At the r2SCAN+rVV10 with HSE06 band edges level, Zn_Al in cubic aluminium antimonide (atoms exchanged with reservoirs of the pure elements) (remark: not checked against measurements) shows a defect formation energy E^f for a mid-gap Fermi level of 0.30 eV and a preferred defect charge q with the electron chemical potential at mid-gap of -1 e.
At the rev-vdW-DF2 with HSE06 band edges level, P_Ge in rutile germanium(IV) oxide [P42/mnm] (atoms exchanged with reservoirs of the pure elements) (remark: not checked against measurements) shows a defect formation energy E^f for a mid-gap Fermi level of -0.90 eV and a preferred defect charge q with the electron chemical potential at mid-gap of 1 e.